Simulation summary

compound & symmetry & system & method & remark & result \\
\hline
rhombohedral V4Cr & R-3m & -3% uniaxial strain along [0001] & BEEF-vdW & - & density of states within about 0.2 eV of the Fermi level 1.535 states/eV per atom; energy relative to the unstrained cell 4.146 meV/atom; uniaxial stress, positive in tension -2.730 GPa \\
hexagonal SrLa2Cu3Ag3 & P-62m & +1.6% uniaxial strain along [11-20], other dimensions held & DFT-r2SCAN & - & density of states within about 0.2 eV of the Fermi level 0.632 states/eV per atom; energy relative to the unstrained cell 1.637 meV/atom; uniaxial stress, positive in tension 1.409 GPa \\
Sc4Co2NiZn & R-3m & +4.5% uniaxial strain along [1-100], other dimensions held & DFT-r2SCAN & - & density of states within about 0.2 eV of the Fermi level 0.689 states/eV per atom; uniaxial stress, positive in tension 7.026 GPa \\
tetragonal Sc4CAs2 & I4/mmm & on the lattice of Sc4CSb2 & r²SCAN+SOC & - & density of states within about 0.2 eV of the Fermi level 0.912 states/eV per atom \\
tetragonal fluorine (F) & I4/mmm & - & DFT-r2SCAN & - & density of states within about 0.2 eV of the Fermi level 0.531 states/eV per atom; mean Fermi velocity 7.006 10⁵ m/s \\
hexagonal LuIrAl & P-62m & - & DFT-PBEsol & - & density of states within about 0.2 eV of the Fermi level 0.602 states/eV per atom \\
rhombohedral PtAuSn6 & R-3 & - & DFT-r2SCAN & - & density of states within about 0.2 eV of the Fermi level 0.397 states/eV per atom \\
orthorhombic Co3Pd4Ni & Pmm2 & - & DFT (LDA) & - & density of states within about 0.2 eV of the Fermi level 1.256 states/eV per atom; spin polarisation near the Fermi level -77.35 %; largest spin moment on one atom 1.864 μB \\
tetragonal MgMnRu4Ga2 & P4/mmm & at 5 GPa & DFT-PBEsol & - & density of states within about 0.2 eV of the Fermi level 0.809 states/eV per atom; spin polarisation near the Fermi level 7.92 %; largest spin moment on one atom 2.430 μB; magnetocrystalline anisotropy (positive for an easy axis) 0.015 meV/atom; magnetocrystalline anisotropy per volume (positive for an easy axis) 0.186 MJ/m³; orbital moment of the most magnetic element 0.029 μB \\
Nb3W4Mo & P4/mmm & -2% uniaxial strain along [110] & DFT-PBEsol & - & density of states within about 0.2 eV of the Fermi level 0.480 states/eV per atom; energy relative to the unstrained cell 5.644 meV/atom; uniaxial stress, positive in tension -5.429 GPa \\
tetragonal Sr2BiI & P4/mmm & on the lattice of Ca2BiI & DFT-HSE06 & - & density of states within about 0.2 eV of the Fermi level 0.068 states/eV per atom \\
rhombohedral AgErS2 & R-3m & - & PBEsol+SOC & - & density of states within about 0.2 eV of the Fermi level 1.528 states/eV per atom; largest spin moment on one atom 2.495 μB; largest orbital moment on one atom, in size 3.148 μB \\
TiMo2Se6 & P3m1 & +3.6% shear strain between [1-100] and [11-20] & DFT (LDA) & doubtful: the average over energy may be far from the value at the Fermi level itself, and can even change the other way & density of states within about 0.2 eV of the Fermi level 0.201 states/eV per atom \\
orthorhombic VRhCoIr & Pmmm & - & MGGAC & - & density of states within about 0.2 eV of the Fermi level 0.512 states/eV per atom; mean Fermi velocity 4.564 10⁵ m/s \\
orthorhombic Mo3PtB4 & Pmmm & - & DFT-r2SCAN & - & density of states within about 0.2 eV of the Fermi level 0.448 states/eV per atom \\
Mo3Au2 & I4/mmm & on the lattice of Nb3Au2 & HISS+SOC & - & density of states within about 0.2 eV of the Fermi level 0.433 states/eV per atom \\
rhombohedral Si5GeSn4 & R3m & -0.5% biaxial strain in the (10-10) plane & DFT-PBEsol & - & density of states within about 0.2 eV of the Fermi level 0.028 states/eV per atom; energy relative to the unstrained cell 0.583 meV/atom; mean in-plane stress, positive in tension -0.674 GPa \\
tetragonal VPd7 & I4/mmm & +1% biaxial strain in the (110) plane & DFT-PBEsol & doubtful: the average over energy may be far from the value at the Fermi level itself, and can even change the other way & density of states within about 0.2 eV of the Fermi level 1.056 states/eV per atom \\
tetragonal Y2Pt2In & P4/mbm & - & r²SCAN+SOC & doubtful & density of states within about 0.2 eV of the Fermi level 0.494 states/eV per atom \\
tetragonal Co2Al3 & I4/mmm & - & TM & - & density of states within about 0.2 eV of the Fermi level 0.272 states/eV per atom; spin polarisation near the Fermi level 63.08 %; largest spin moment on one atom 0.633 μB \\
rhombohedral Cu3In2Sn3 & R-3m & - & WC & - & density of states within about 0.2 eV of the Fermi level 0.331 states/eV per atom \\
rhombohedral ZrTa2SiC4 & R3m & - & optPBE-vdW & - & density of states within about 0.2 eV of the Fermi level 0.212 states/eV per atom \\
orthorhombic Mo4RuPt2Ni & Amm2 & - & DFT-r2SCAN & - & density of states within about 0.2 eV of the Fermi level 0.921 states/eV per atom \\
tetragonal ScSbS & P4/nmm & on the lattice of ScAsS & DFT-PBEsol & doubtful: the k-mesh, or the interpolation on it, may be too coarse & density of states within about 0.2 eV of the Fermi level 0.083 states/eV per atom \\
Pd2CuIn & P4/mmm & - & DFT-r2SCAN & - & density of states within about 0.2 eV of the Fermi level 0.207 states/eV per atom; mean Fermi velocity 6.291 10⁵ m/s \\
orthorhombic FeMn & Pmma & - & PBEsol+SOC & doubtful & density of states within about 0.2 eV of the Fermi level 1.188 states/eV per atom \\
tetragonal Ir7Al & I4/mmm & on the lattice of Ni7Al & HSE12 & - & density of states within about 0.2 eV of the Fermi level 0.357 states/eV per atom \\
tetragonal SrIn4Ge3 & P4/mmm & - & DFT-r2SCAN & - & density of states within about 0.2 eV of the Fermi level 0.422 states/eV per atom \\
Ta3Ti2W3 & Immm & +0.8% uniaxial strain along [001] & DFT-r2SCAN & - & density of states within about 0.2 eV of the Fermi level 0.978 states/eV per atom; energy relative to the unstrained cell 0.645 meV/atom; uniaxial stress, positive in tension 1.532 GPa \\
hexagonal Y8Pd & P-62m & - & DFT-PBEsol & - & density of states within about 0.2 eV of the Fermi level 1.276 states/eV per atom \\
Ta4Mo3Ir & Pmmm & - & r²SCAN+SOC & - & density of states within about 0.2 eV of the Fermi level 0.529 states/eV per atom \\
trigonal CoIr2In3 & P-3m1 & on the lattice of CoNi2In3 & MS1 & - & density of states within about 0.2 eV of the Fermi level 0.352 states/eV per atom; spin polarisation near the Fermi level 35.81 %; largest spin moment on one atom 1.466 μB \\